Simulation summary

Within DFT-PBEsol, beta-tin monosulfide ((100) in-plane biaxial strain of -1.5%) is found to have a length of lattice vector a of 4.077 Å, a lattice constant b of 11.11 Å, a lattice constant c of 3.974 Å, a D_calc of 5.562 g/cm^3, a mean nearest-neighbor separation of 2.583 Å and a minimum first-shell distance around Sn of 2.583 Å. Measurements on unstrained SnS (Pnma) find a density of 5.08 g/cm³ (288 to 298 K).